Relaxed structures from a DFT study of Al on In's site next to N on O's site in In2O3 (Ia-3); on the In site with 6 O at a mean 2.18 Å

They can include metastable forms, forms that only their symmetry keeps from distorting, and reference structures, such as a clean host or a free molecule. Many lattices were held, and may come from another functional. Learned potentials proposed many of the starting structures, and made any amorphous part.

A supercell with the defect (1 Al, 63 In, 1 N and 95 O atoms, net moment 1 μB), relaxed in HSE06:
160
Lattice="0 -10.157 -10.157 0 -10.157 10.157 -10.157 0 10.157" pbc="T T T"
In -2.145 -10.196 -7.689
O -0.96 -11.58 -6.461
O -1.418 -8.817 -6.126
In -2.536 -12.35 -5.098
In -0.002 -10.156 -5.098
O -1.421 -13.888 -4.113
O -3.642 -8.817 -4.122
O -4.105 -11.58 -3.74
O -1.345 -11.122 -3.683
O -0.971 -6.51 -3.748
In -0.004 -12.699 -2.892
In -2.195 -15.248 -2.54
In -2.883 -10.159 -2.546
In -2.195 -5.081 -2.547
In -5.085 -12.696 -2.198
In 0 -7.618 -2.197
In -0.025 -17.839 -2.147
O -3.736 -14.269 -1.419
O -0.969 -13.838 -1.35
O -6.439 -11.126 -1.426
O -1.342 -9.193 -1.424
O -0.964 -3.669 -1.353
O -4.104 -8.742 -1.349
O -3.666 -11.505 -0.975
O -1.418 -6.426 -0.974
O -1.448 -16.615 -0.946
In -5.09 -15.222 0.005
In -0.001 -15.25 -0.003
In -2.54 -13.045 -0.003
In -7.656 -12.305 -0.028
Al -10.113 -10.191 -0.005
In -5.075 -10.162 0.001
In 0 -10.157 -0.001
In -2.536 -7.965 -0.001
In -5.077 -5.08 0
In -0.002 -5.071 -0.002
In -2.511 -2.857 -0.013
O -1.294 -1.289 0.844
O -3.665 -16.573 0.991
O -1.421 -11.504 0.963
O -6.465 -8.807 0.974
O -3.652 -6.421 0.971
O -0.856 -19.005 1.196
O -4.115 -13.803 1.345
O -6.089 -11.576 1.34
O -8.888 -10.982 1.3
O -0.961 -8.734 1.346
O -4.095 -3.649 1.337
O -1.348 -14.269 1.414
O -3.723 -9.193 1.418
O -6.427 -6.053 1.418
O -1.339 -4.08 1.416
In 0 -12.7 2.19
In -5.07 -7.616 2.199
In -2.887 -15.224 2.547
In -2.187 -10.157 2.542
In -7.298 -10.141 2.506
In -2.876 -5.07 2.535
In -10.15 -7.647 2.835
In -5.092 -12.687 2.882
In -5.075 -2.541 2.881
O -1.339 -16.219 3.635
O -3.716 -0.973 3.632
O -4.111 -16.651 3.741
O -6.421 -14.262 3.66
O -9.188 -13.799 3.721
O -0.964 -11.576 3.726
O -3.738 -11.126 3.659
O -8.813 -9.19 3.653
O -6.055 -8.734 3.734
O -4.098 -6.501 3.737
O -1.341 -6.046 3.659
O -6.421 -4.105 3.659
O -3.662 -13.886 4.108
O -6.515 -11.49 4.097
O -1.412 -8.813 4.115
O -8.74 -6.43 4.099
O -3.656 -3.738 4.106
In -2.533 -17.439 5.056
In -5.078 -15.229 5.088
In -7.62 -13.039 5.077
In -2.536 -12.352 5.076
In -5.081 -10.155 5.08
In -7.616 -7.96 5.077
In -2.533 -7.277 5.09
In -10.156 -5.082 5.074
In -5.078 -5.083 5.073
In 0 -5.08 5.081
In -7.619 -2.88 5.089
In -5.072 -0.002 5.075
O -1.419 -13.895 6.046
O -8.743 -11.501 6.043
O -6.499 -16.577 6.051
O -3.659 -8.817 6.065
O -6.498 -6.422 6.053
O -6.056 -13.814 6.426
O -4.102 -11.575 6.435
O -9.191 -8.74 6.415
O -0.966 -6.505 6.442
O -6.046 -3.66 6.42
O -6.419 -19.345 6.513
O -3.733 -16.214 6.495
O -8.814 -14.27 6.502
O -1.334 -11.137 6.471
O -6.421 -9.184 6.509
O -3.736 -6.049 6.5
O -8.818 -4.1 6.508
In -5.075 -17.776 7.272
In -0.004 -12.671 7.299
In -5.068 -7.617 7.282
In -7.285 -15.252 7.623
In -7.968 -10.158 7.614
In -2.871 -10.177 7.643
In -7.274 -5.076 7.617
In -5.085 -12.703 7.968
O -8.829 -16.257 8.735
O -3.729 -14.266 8.736
O -6.431 -11.121 8.74
O -8.813 -6.048 8.739
O -6.059 -16.668 8.817
O -9.196 -11.581 8.808
N -1.18 -9.419 8.756
O -4.065 -8.714 8.847
O -6.045 -6.498 8.817
O -9.298 -1.327 8.887
O -6.509 -13.899 9.187
O -3.697 -11.516 9.21
O -8.735 -8.811 9.187
O -6.516 -3.72 9.184
O -8.777 -19.069 9.334
In -7.633 -17.467 10.164
In -7.62 -12.351 10.156
In -5.08 -10.153 10.166
In -2.54 -7.959 10.209
In -7.618 -7.269 10.158
O -8.74 -13.895 11.122
O -6.488 -8.806 11.133
O -8.73 -3.698 11.12
O -9.193 -16.652 11.501
O -6.052 -11.573 11.504
O -9.189 -6.481 11.503
O -8.812 -11.126 11.576
O -3.708 -9.183 11.593
O -6.43 -6.041 11.58
In -10.13 -2.498 12.301
In -5.084 -7.609 12.365
In -7.96 -15.237 12.698
In -7.272 -10.159 12.701
In -7.967 -5.064 12.699
In -10.154 -7.614 13.046
O -8.808 -9.187 13.825
O -9.184 -13.812 13.893
O -6.047 -8.737 13.896
O -6.497 -11.501 14.269
O -8.733 -6.422 14.268
In -10.143 -10.161 15.242
In -7.614 -7.964 15.249
O -8.724 -11.497 16.246
O -9.169 -8.733 16.602
In -7.99 -10.129 17.824
